formula & symmetry & system & theory & result & expt. \\
\hline
Hf$_3$Nb$_3$C$_4$ & P3m1 & under 4 GPa & r2SCAN meta-GGA & unit-cell edge length a 3.191 Å; lattice constant c 15.70 Å; calculated density 10.34 g/cm3; average nearest-neighbor distance 2.197 Å; smallest first-neighbour distance of niobium 2.159 Å; distance from Nb to its farthest first-shell neighbor 2.163 Å & - \\
Ga$_5$BP$_6$ & Cm & - & GGA-PBEsol & unit-cell edge length a 6.462 Å; b-axis length 11.21 Å; lattice constant c 6.463 Å; calculated density 4.097 g/cm3; average nearest-neighbor distance 2.189 Å; β (conventional cell) 109.3 degrees & - \\
In2Ga3PAs4 & R3m & at 6 GPa & GGA-PBEsol & unit-cell edge length a 3.988 Å; lattice constant c 49.03 Å; calculated density 5.678 g/cm3; average nearest-neighbor distance 2.397 Å; smallest first-neighbour distance of gallium 2.299 Å; distance from Ga to its farthest first-shell neighbor 2.423 Å & - \\
ordered In$_{0.4}$Ga$_{0.6}$As & C2 & - & GGA-PBE & unit-cell edge length a 13.20 Å; b-axis length 5.925 Å; lattice constant c 9.337 Å; calculated density 5.209 g/cm3; average nearest-neighbor distance 2.529 Å; β (conventional cell) 134.8 degrees & - \\
TiHfCN & P4/mmm & (001) plane strained biaxially by -1% & GGA-PBEsol & unit-cell edge length a 3.076 Å; lattice constant c 4.472 Å; calculated density 9.906 g/cm3; average nearest-neighbor distance 2.175 Å; smallest first-neighbour distance of carbon 2.175 Å; distance from C to its farthest first-shell neighbor 2.236 Å & - \\
Tl2Ba2CuO6 & I4/mmm & -1% uniaxial strain along [001] & GGA-PBEsol & unit-cell edge length a 3.845 Å; lattice constant c 23.23 Å; calculated density 8.150 g/cm3; average nearest-neighbor distance 2.115 Å; smallest first-neighbour distance of copper 1.922 Å; distance from Cu to its farthest first-shell neighbor 1.922 Å & unstrained Tl2Ba2CuO6 (I4/mmm): a = 3.866, c = 23.239 Å (O6+delta), density 8.06 g/cm³ \\
SbGaSe2Te & Cm & -1% biaxial strain in the (100) plane & PBE+D3(BJ) & unit-cell edge length a 18.95 Å; b-axis length 3.904 Å; lattice constant c 6.835 Å; calculated density 6.312 g/cm3; average nearest-neighbor distance 2.714 Å; smallest first-neighbour distance of antimony 2.742 Å & - \\
LaScIn$_6$ & P4/mmm & - & GGA-PBEsol & unit-cell edge length a 4.600 Å; lattice constant c 9.113 Å; calculated density 7.517 g/cm3; average nearest-neighbor distance 3.176 Å; smallest first-neighbour distance of indium 3.151 Å; distance from In to its farthest first-shell neighbor 3.326 Å & - \\
Ge3Si13 & Pm & -0.75% biaxial strain in the (001) plane & GGA-PBE & unit-cell edge length a 6.713 Å; b-axis length 3.879 Å; lattice constant c 12.99 Å; calculated density 2.905 g/cm3; average nearest-neighbor distance 2.370 Å; smallest first-neighbour distance of germanium 2.392 Å & - \\
CuMnP$_2$O$_7$ & P2$_1$ & - & PBE+U & unit-cell edge length a 5.063 Å; b-axis length 8.685 Å; lattice constant c 6.976 Å; β (conventional cell) 109.6 degrees & - \\
Al$_3$B$_5$N$_8$ & P3m1 & under 3 GPa & r2SCAN+D3(BJ) & unit-cell edge length a 2.613 Å; lattice constant c 25.63 Å; calculated density 2.708 g/cm3; average nearest-neighbor distance 1.621 Å; smallest first-neighbour distance of aluminum 1.653 Å; distance from Al to its farthest first-shell neighbor 2.022 Å & - \\
Nb$_4$VN$_5$ & I4/mmm & - & GGA-PBEsol & unit-cell edge length a 3.056 Å; lattice constant c 21.78 Å; calculated density 8.042 g/cm3; average nearest-neighbor distance 2.125 Å & - \\
omega-titanium & - & under 2 GPa & GGA-PBE & unit-cell edge length a 4.549 Å; lattice constant c 2.814 Å; calculated density 4.728 g/cm3; average nearest-neighbor distance 2.689 Å; smallest first-neighbour distance of titanium 2.626 Å; distance from Ti to its farthest first-shell neighbor 2.980 Å & Ti (P63/mmc) at ambient pressure: density 4.5 g/cm³ (298 K); Ti (ω, hexagonal, P6/mmm) at ambient pressure: a = 4.625, c = 2.813 Å (298 K) \\
SmLa & P4/mmm & - & GGA-PBEsol & unit-cell edge length a 3.622 Å; lattice constant c 5.066 Å; calculated density 7.227 g/cm3; average nearest-neighbor distance 3.602 Å & - \\
HfPd$_2$ & I4/mmm & (001) plane strained biaxially by +1.6% & GGA-PBE & unit-cell edge length a 3.483 Å; lattice constant c 8.643 Å; calculated density 12.40 g/cm3; average nearest-neighbor distance 2.808 Å; smallest first-neighbour distance of palladium 2.796 Å; distance from Pd to its farthest first-shell neighbor 2.923 Å & unstrained HfPd2 (MoSi2 type, I4/mmm): a = 3.4 Å \\
Mo$_2$CoCu & Pmm2 & under 8 GPa & GGA-PBEsol & unit-cell edge length a 2.584 Å; b-axis length 4.231 Å; lattice constant c 4.583 Å; calculated density 10.42 g/cm3; average nearest-neighbor distance 2.565 Å; average distance from the Co site to its 12 nearest neighbors 2.601 Å & - \\
ordered Hf$_{0.5}$Ti$_{0.5}$N & P3m1 & uniaxially strained by +1% along [1$\bar{1}$00] & GGA-PBEsol & unit-cell edge length a 3.116 Å; lattice constant c 14.95 Å; calculated density 10.14 g/cm3; average nearest-neighbor distance 2.167 Å; smallest first-neighbour distance of nitrogen 2.124 Å; distance from N to its farthest first-shell neighbor 2.241 Å & - \\
ZIS (ZnIn$_2$S$_4$) & - & 2D sheet & GGA-PBEsol & unit-cell edge length a 3.863 Å; average nearest-neighbor distance 2.414 Å; vertical height h between the lowest and highest atoms 9.411 Å & - \\
HfMoO$_5$ & Pm & (001) plane strained biaxially by -0.75% & GGA-PBEsol & unit-cell edge length a 3.882 Å; b-axis length 3.735 Å; lattice constant c 6.475 Å; calculated density 6.334 g/cm3; average nearest-neighbor distance 1.876 Å; smallest first-neighbour distance of oxygen 1.762 Å & - \\
ErTlTe2 & R-3m & - & GGA-PBEsol & unit-cell edge length a 4.386 Å; lattice constant c 23.44 Å; calculated density 7.997 g/cm3; average nearest-neighbor distance 3.130 Å & a = 4.43, c = 24.24 Å (α-NaFeO2 type), density 7.58 g/cm³ (α-NaFeO2 type, X-ray density) \\
AgCuSn & I4/mmm & - & GGA-PBE & unit-cell edge length a 4.223 Å; lattice constant c 12.78 Å; calculated density 8.457 g/cm3; average nearest-neighbor distance 2.745 Å & - \\
tungsten(VI) dichloride dioxide (WO$_2$Cl$_2$) & Pmc2$_1$ & uniaxially strained by -2% along [100] & rev-vdW-DF2 & unit-cell edge length a 7.842 Å; b-axis length 3.872 Å; lattice constant c 7.670 Å; calculated density 4.089 g/cm3; average nearest-neighbor distance 1.995 Å; smallest first-neighbour distance of tungsten 1.784 Å & unstrained WO2Cl2 (Immm): density 4.586 g/cm³ \\
Ga2PAs & Pm & +1.2% biaxial strain in the (010) plane & DFT-LDA & unit-cell edge length a 6.817 Å; b-axis length 3.867 Å; lattice constant c 9.645 Å; calculated density 4.806 g/cm3; average nearest-neighbor distance 2.380 Å; smallest first-neighbour distance of phosphorus 2.357 Å & - \\
Ti$_3$VO$_8$ & P$\bar{4}$m2 & - & GGA-PBE & unit-cell edge length a 3.787 Å; lattice constant c 9.631 Å; calculated density 3.877 g/cm3; average nearest-neighbor distance 1.938 Å; smallest first-neighbour distance of titanium 1.940 Å; distance from Ti to its farthest first-shell neighbor 2.026 Å & - \\